Q: What does r2SCAN meta-GGA give for AlLiRb2F6 (Fm-3m) (remark: without LO-TO splitting)?
A: The highest zone-center phonon is 544 cm-1.

Task: estimate the r2SCAN meta-GGA result for BiIn2Ni4Ti4Sb (I-4) (-1.5% biaxial strain in the (001) plane, other dimensions held) (remark: without LO-TO splitting).
Answer: highest zone-center phonon 279 cm-1

Task: estimate the MACE-MPA-0 (machine-learned potential) result for RhMoZrHf (P4mm) (remark: without LO-TO splitting).
Answer: highest zone-center phonon 193 cm-1

Q: What does DFT (PBEsol) give for Pt3Fe2Mn (P2/m) (remark: not the ground state; without LO-TO splitting)?
A: The highest zone-center phonon is 252 cm-1.

Task: estimate the MACE-MPA-0 (machine-learned potential) result for Zn3HgCa2O6 (P3m1) (remark: without LO-TO splitting).
Answer: highest zone-center phonon 531 cm-1

Task: estimate the rVV10 result for AuAgN4Te2 (P-1) (+1.5% uniaxial strain along [010], other dimensions held) (remark: without LO-TO splitting).
Answer: highest zone-center phonon 2295 cm-1

Q: What does r2SCAN meta-GGA give for CdIn2GeSbAs3 (Cm) (-1.5% uniaxial strain along [010]) (remark: without LO-TO splitting)?
A: The highest zone-center phonon is 250 cm-1.

Task: estimate the HSE06 hybrid DFT result for Pt2B (P63/mmc) (+2.25% biaxial strain in the (0001) plane) (remark: without LO-TO splitting).
Answer: highest zone-center phonon 479 cm-1